First-principles data

Within r2SCAN meta-GGA, F interstitial in low-density amorphous InGaZnO$_4$ (5.24 g/cm³) (charge -1, as a fluoride ion, with F bonded to Zn at 2.01 Å, In at 2.16 Å) (remark: a learned potential made the glass) is found to have a highest harmonic LVM wavenumber of the defect in a rigid host of 340 1/cm and a net charge on that F (Bader partitioning) of -0.78 e. Within r2SCAN meta-GGA, nitrogen substituting for oxygen in amorphous indium gallium zinc oxide (In:Ga:Zn = 1:4:1) (charge -1, as a nitride ion, with N bonded to Ga at 1.80 Å, Ga at 1.81 Å, Zn at 1.91 Å) (remark: a learned potential made the glass; in a larger cell the conduction band may take its electrons) is found to have a highest harmonic LVM wavenumber of the defect in a rigid host of 832 1/cm and a net charge on that N (Bader partitioning) of -1.58 e. F on O's site in amorphous In-Ga-Zn oxide (In:Ga:Zn = 1:1:4) (charge +1, as a fluoride ion, with F bonded to Zn at 2.10 Å, Zn at 2.20 Å, Zn at 2.29 Å, Zn at 2.42 Å) was studied in r2SCAN meta-GGA (remark: a learned potential made the glass), where its highest harmonic LVM wavenumber of the defect in a rigid host equals 262 1/cm and its net charge on that F (Bader partitioning) equals -0.81 e. Within r2SCAN meta-GGA, fluorine substituting for oxygen in amorphous indium gallium zinc oxide (In:Ga:Zn = 2:1:1) (charge -1, as a fluoride ion, with two electrons trapped near it, with F bonded to In at 2.11 Å, In at 2.31 Å, In at 2.50 Å) (remark: a learned potential made the glass; in a larger cell the conduction band may take its electrons; the ion has left its site, so it's more like an interstitial near a neutral vacancy) is found to have a highest harmonic LVM wavenumber of the defect in a rigid host of 379 1/cm and a net charge on that F (Bader partitioning) of -0.80 e. Within r2SCAN meta-GGA, N on O's site in amorphous In-Zn oxide (In:Zn = 5:1) (charge -1, as a nitride ion, with N bonded to Zn at 2.02 Å, In at 2.16 Å, In at 2.25 Å, In at 2.25 Å, In at 2.60 Å) (remark: a learned potential made the glass) is found to have a highest harmonic LVM wavenumber of the defect in a rigid host of 546 1/cm and a net charge on that N (Bader partitioning) of -1.58 e. Within r2SCAN meta-GGA, Cl on O's site in amorphous In-Zn oxide (In:Zn = 2:1) (charge +1, as a chloride ion, with Cl bonded to In at 2.54 Å, Zn at 2.55 Å, In at 2.78 Å, In at 2.81 Å, Zn at 2.82 Å) (remark: a learned potential made the glass) is found to have a highest harmonic LVM wavenumber of the defect in a rigid host of 236 1/cm and a net charge on that Cl (Bader partitioning) of -0.66 e. amorphous gallium zinc oxide (1:2 Ga:Zn) with one O replaced by Cl (charge -1, as a chloride ion, with two electrons trapped near it, with Cl bonded to Zn at 2.29 Å, Zn at 2.60 Å, Zn at 2.80 Å) was studied in r2SCAN meta-GGA (remark: a learned potential made the glass; the ion has left its site, so it's more like an interstitial near a neutral vacancy), where its highest harmonic LVM wavenumber of the defect in a rigid host equals 278 1/cm and its net charge on that Cl (Bader partitioning) equals -0.69 e. Within r2SCAN meta-GGA, amorphous gallium zinc oxide (2:1 Ga:Zn) with one O replaced by F (charge -1, as a fluoride ion, with two electrons trapped near it, with F bonded to Ga at 1.80 Å, Ga at 2.17 Å) (remark: a learned potential made the glass) is found to have a highest harmonic LVM wavenumber of the defect in a rigid host of 523 1/cm and a net charge on that F (Bader partitioning) of -0.78 e. nitrogen substituting for oxygen in amorphous indium gallium zinc oxide (In:Ga:Zn = 5:1:3) (charge -1, as a nitride ion, with N bonded to Zn at 1.87 Å, Zn at 1.95 Å, In at 2.07 Å, In at 2.11 Å) was studied in r2SCAN meta-GGA (remark: a learned potential made the glass), where its highest harmonic LVM wavenumber of the defect in a rigid host equals 693 1/cm and its net charge on that N (Bader partitioning) equals -1.51 e. Cl_i in a-In-Ga-Zn-O (In:Ga:Zn = 1:2:1) (charge -1, as a chloride ion, with Cl bonded to Zn at 2.31 Å, In at 2.96 Å, In at 2.99 Å) was studied in r2SCAN meta-GGA (remark: a learned potential made the glass), where its highest harmonic LVM wavenumber of the defect in a rigid host equals 245 1/cm and its net charge on that Cl (Bader partitioning) equals -0.70 e. Within r2SCAN meta-GGA, Cl_i in a-In-Ga-Zn-O (In:Ga:Zn = 4:1:1) (charge -1, as a chloride ion, with Cl bonded to In at 2.59 Å, In at 2.72 Å, In at 2.72 Å) (remark: a learned potential made the glass) is found to have a highest harmonic LVM wavenumber of the defect in a rigid host of 259 1/cm and a net charge on that Cl (Bader partitioning) of -0.69 e. interstitial O in amorphous In-Zn oxide (In:Zn = 1:2) (charge -2, as an oxide ion, with O bonded to Zn at 1.97 Å, Zn at 1.99 Å, Zn at 2.13 Å, In at 2.20 Å) was studied in r2SCAN meta-GGA (remark: a learned potential made the glass), where its highest harmonic LVM wavenumber of the defect in a rigid host equals 523 1/cm and its net charge on that O (Bader partitioning) equals -1.29 e. O_i in a-In-Ga-Zn-O (In:Ga:Zn = 5:1:6) (charge -2, as an oxide ion, with O bonded to Zn at 1.87 Å, Zn at 1.94 Å, Zn at 1.99 Å, In at 2.40 Å) was studied in r2SCAN meta-GGA (remark: a learned potential made the glass), where its highest harmonic LVM wavenumber of the defect in a rigid host equals 571 1/cm and its net charge on that O (Bader partitioning) equals -1.27 e. Within r2SCAN meta-GGA, a single water molecule incorporated molecularly or as two hydroxyl groups in amorphous indium gallium zinc oxide (In:Ga:Zn = 2:1:3) (charge 0, as two hydroxyls, with O bonded to Ga at 2.02 Å, In at 2.12 Å, and O bonded to Ga at 1.89 Å, Zn at 2.06 Å, In at 2.43 Å) (remark: a learned potential made the glass) is found to have a highest harmonic LVM wavenumber of the defect in a rigid host of 2992 1/cm and an avg. Bader charge per atom of that O of -1.33 e. N on O's site in amorphous In-Ga-Zn oxide (In:Ga:Zn = 3:2:1) (charge -1, as a nitride ion, with N bonded to Ga at 1.94 Å, Ga at 1.99 Å, In at 2.09 Å, In at 2.15 Å) was studied in r2SCAN meta-GGA (remark: a learned potential made the glass), where its highest harmonic LVM wavenumber of the defect in a rigid host equals 661 1/cm and its net charge on that N (Bader partitioning) equals -1.56 e. interstitial O in amorphous In-Ga-Zn oxide (In:Ga:Zn = 4:2:3) (charge -2, as an oxide ion, with O bonded to Zn at 1.92 Å, In at 2.11 Å, In at 2.19 Å) was studied in r2SCAN meta-GGA (remark: a learned potential made the glass), where its highest harmonic LVM wavenumber of the defect in a rigid host equals 583 1/cm and its net charge on that O (Bader partitioning) equals -1.30 e.